Mo(321) with adsorbed (CH3)3CNH2; detailed balance with unit sticking on optB88-vdW//rev-vdW-DF2 (remark: the same calculation in rev-vdW-DF2 missed its lab check on binding energies); log10 of the desorption rate constant in s⁻¹ (200 °C) 1.2; log10 of the desorption rate constant in s⁻¹ (300 °C) 4.0; log10 of the desorption rate constant in s⁻¹ (400 °C) 5.9
Ru(0001) with adsorbed AlH2F; detailed balance with unit sticking on rev-vdW-DF2 (remark: this method missed its lab check on binding energies); log10 of the desorption rate constant in s⁻¹ (200 °C) -20.0; log10 of the desorption rate constant in s⁻¹ (300 °C) -13.7; log10 of the desorption rate constant in s⁻¹ (400 °C) -9.2
AlH2(CH3) adsorbed on Al-terminated Al3Ti(110); detailed balance with unit sticking on rev-vdW-DF2 (remark: this method missed its lab check on binding energies); log10 of the desorption rate constant in s⁻¹ (200 °C) -2.5; log10 of the desorption rate constant in s⁻¹ (300 °C) 0.9; log10 of the desorption rate constant in s⁻¹ (400 °C) 3.3
MoOI2 adsorbate on the silicon-terminated (112) face of tetragonal-phase MoSi2; detailed balance with unit sticking on rev-vdW-DF2 (remark: this method missed its lab check on binding energies; some starts fell apart, so it may be short-lived); log10 of the desorption rate constant in s⁻¹ (200 °C) -28.8; log10 of the desorption rate constant in s⁻¹ (300 °C) -20.4; log10 of the desorption rate constant in s⁻¹ (400 °C) -14.6
SiF2 adsorption on Ru/Si-terminated CsCl-type RuSi(110); detailed balance with unit sticking on r2SCAN+rVV10//rev-vdW-DF2 (remark: the same calculation in rev-vdW-DF2 missed its lab check on binding energies); log10 of the desorption rate constant in s⁻¹ (200 °C) -11.3; log10 of the desorption rate constant in s⁻¹ (300 °C) -6.5; log10 of the desorption rate constant in s⁻¹ (400 °C) -3.1
Ir(111) with adsorbed CH3C(CH3)O; detailed balance with unit sticking on r2SCAN+rVV10//rev-vdW-DF2 (remark: the same calculation in rev-vdW-DF2 missed its lab check on binding energies); log10 of the desorption rate constant in s⁻¹ (200 °C) 7.7; log10 of the desorption rate constant in s⁻¹ (300 °C) 9.6; log10 of the desorption rate constant in s⁻¹ (400 °C) 10.9
CH3OH adsorbed on Rh(111); detailed balance with unit sticking on optB88-vdW//rev-vdW-DF2 (remark: the same calculation in rev-vdW-DF2 missed its lab check on binding energies); log10 of the desorption rate constant in s⁻¹ (200 °C) 9.2; log10 of the desorption rate constant in s⁻¹ (300 °C) 10.3; log10 of the desorption rate constant in s⁻¹ (400 °C) 11.1
CO adsorbed on Si-terminated C49-TiSi2(021) (axes a < c < b); detailed balance with unit sticking on optB88-vdW//rev-vdW-DF2 (remark: the same calculation in rev-vdW-DF2 missed its lab check on binding energies); log10 of the desorption rate constant in s⁻¹ (200 °C) 4.8; log10 of the desorption rate constant in s⁻¹ (300 °C) 6.7; log10 of the desorption rate constant in s⁻¹ (400 °C) 8.0
Ni(111) with adsorbed O3; detailed balance with unit sticking on RPBE//rev-vdW-DF2 (remark: the same calculation in rev-vdW-DF2 missed its lab check on binding energies; a stray imaginary mode, so a lower structure may lie near; some starts fell apart, so it may be short-lived); log10 of the desorption rate constant in s⁻¹ (200 °C) -4.5; log10 of the desorption rate constant in s⁻¹ (300 °C) -0.9; log10 of the desorption rate constant in s⁻¹ (400 °C) 1.6
SiI3OC(CH3)(CHC(CH3)(O)) adsorbed on Ni/Si-terminated NiSi(111); detailed balance with unit sticking on rev-vdW-DF2 (remark: this method missed its lab check on binding energies; a lower, chelated state may have been missed); log10 of the desorption rate constant in s⁻¹ (200 °C) -4.9; log10 of the desorption rate constant in s⁻¹ (300 °C) -0.6; log10 of the desorption rate constant in s⁻¹ (400 °C) 2.4
AlH2Cp adsorbed on Al-terminated Al3Ta(110); detailed balance with unit sticking on rev-vdW-DF2 (remark: this method missed its lab check on binding energies); log10 of the desorption rate constant in s⁻¹ (200 °C) -7.7; log10 of the desorption rate constant in s⁻¹ (300 °C) -3.2; log10 of the desorption rate constant in s⁻¹ (400 °C) -0.1